Simulation summary

* beta-diniobium carbide, Si replacing Nb, 1 in 18: r2SCAN+SOC density of states within about 0.4 eV of the Fermi level 0.408 states/eV per atom
* BaRuP(101) slab in P4/nmm, tetragonal, 14.9 Å film: HSE06 calculated band gap 0.00 eV
* Y8P3S4 in C2/m, monoclinic, neutral missing S atom (site 3 of 3), 30-atom cell: r2SCAN mean outward shift of the defect site's first shell of neighbours 0.018 Å, largest shift of a host atom 0.036 Å
* beta-TeI in C2/m, Sb substituting for Te (5-fold site), 1 in 12: rVV10 substitution energy 0.19 eV
* BaAuBiSe3(010) slab in P21/m, monoclinic, 8.5 Å film: WC (remark: doubtful: it includes the strain energy of another functional's geometry) surface energy 0.52 J/m²
* Pd3Al in I4/mcm, tetragonal, Pb replacing Al, 1 in 8: optB88-vdW (remark: doubtful: it includes the strain energy of another functional's geometry) substitution energy 1.84 eV
* GaAl4P4Sb in Cm, neutral P vacancy (site 1 of 4), 30-atom cell, from the pure elements: r2SCAN formation energy 4.47 eV
* MgCdHgS3 in Cm, monoclinic, neutral missing Hg atom (site 2 of 2), 24-atom cell: r2SCAN+D4 (remark: doubtful: the moment doesn't fit the electron count, so bands are partly filled on this k-mesh) net spin moment of the cell 1.679 μB, largest spin moment on one atom 0.379 μB
* YRhPtSi2 in I-4m2, tetragonal, neutral missing Si atom, 25-atom cell, from the pure elements: BEEF-vdW (remark: doubtful: it includes the strain energy of another functional's geometry) formation energy 2.14 eV
* PdPtAg2O4 in P2/m, monoclinic: MACE-MPA-0 (machine-learned potential) shear modulus (Hill average) 26.16 GPa, Young's modulus (Hill average) 71.13 GPa, highest zone-centre vibration of the computed cell 465.8 cm⁻¹, energy of mixing from PdAgO2 and PtAgO2 in the P2/m structure 4.520 meV/atom, Poisson's ratio (Hill average) 0.360, longitudinal speed of sound in a polycrystal 3.737 km/s
* MnCo3Se4 in P-43m, cubic: HSE12s largest spin moment on one atom 3.759 μB
* Ti4SnTe8 in R-3m, neutral C interstitial, 26-atom cell: LDA (remark: doubtful) net spin moment of the cell 0.000 μB, largest spin moment on one atom 0.000 μB
* ScAl5N6 in P3m1, neutral N interstitial, 48-atom cell: Hartree-Fock calculated gap between filled and empty levels 9.498 eV
* Ta2ReS5Se in Cm, monoclinic, neutral missing Ta atom, 36-atom cell, from the pure elements: HSE06+D3(BJ) (remark: doubtful: it includes the strain energy of another functional's geometry) formation energy 8.00 eV
* GdPdSb(10-10) slab in P63mc, hexagonal, 15.8 Å film: PBEsol density of states within about 0.2 eV of the Fermi level 0.256 states/eV per atom, spin polarisation near the Fermi level 27.00 %, largest spin moment on one atom 6.972 μB
* Au2AgZn(110) slab in P4/mmm, tetragonal, 8.3 Å film: PBEsol work function 4.71 eV
* Sc3RuRh2Ga3 in P-62m, (10-10) surface, 6.3 Å film: r2SCAN+SOC (remark: doubtful: it includes the strain energy of another functional's geometry) surface energy 1.77 J/m²
* Mn6Co5Ni(001) slab in Immm, orthorhombic, 6.0 Å film: r2SCAN+rVV10 work function 4.50 eV
* Be2GeSiAs4 in I-4, tetragonal: r2SCAN electron effective mass 0.31 electron masses
* CePdIn4 in Cmcm: PBEsol+D3(BJ) calculated band gap 0.00 eV
* VIr2Al8 in Immm, (001) surface, 5.5 Å film: PBEsol work function 4.56 eV
* Rb2NbF6 in P-3m1, trigonal: LDA density of states within about 0.4 eV of the Fermi level 0.883 states/eV per atom
* CrPd14Ga in P4/mmm, tetragonal, neutral interstitial B, 32-atom cell: HSE12 density of states within about 0.4 eV of the Fermi level 0.403 states/eV per atom, spin polarisation near the Fermi level 35.25 %, largest spin moment on one atom 3.643 μB
* InGaPAs in Pmm2, (010) surface, 6.1 Å film: r2SCAN surface energy 0.75 J/m²
* Y2PtPd3In2 in P3m1, Ge substituting for In (next to 6 Pd), 1 in 8: r2SCAN density of states within about 0.4 eV of the Fermi level 0.518 states/eV per atom
* TaNb4Mo5 in P4/mmm: PBEsol density of states within about 0.2 eV of the Fermi level 0.640 states/eV per atom, shear modulus (Hill average) 89.94 GPa, Young's modulus (Hill average) 239.5 GPa, elastic constant C11 411.7 GPa, elastic constant C12 148.7 GPa, elastic constant C13 149.2 GPa
* InAl2AsSb2(010) slab in Imm2, orthorhombic, 12.9 Å film: r2SCAN electron affinity 4.14 eV
* CeRh2B2C in I4/mmm, (100) surface, 3.8 Å film: PBEsol work function 4.16 eV
* La2YPt4Ga3 in C222, neutral Pt vacancy (site 3 of 3), 30-atom cell: rev-vdW-DF2 density of states within about 0.4 eV of the Fermi level 0.687 states/eV per atom
* Hf4GaGeB2 in Amm2, orthorhombic: optPBE-vdW density of states within about 0.4 eV of the Fermi level 0.569 states/eV per atom
* Sc3Pd2Cu in P4/mmm, (110) surface, 9.2 Å film: r2SCAN mean distance to the nearest neighbour 2.695 Å, distance between the film's outermost nuclei 7.043 Å, shortest distance between two atoms 2.637 Å
* Y8Si3Te4Se in R-3m, rhombohedral, neutral interstitial C, 32-atom cell, from the pure elements: r2SCAN+SOC (remark: doubtful: it includes the strain energy of another functional's geometry) formation energy 1.88 eV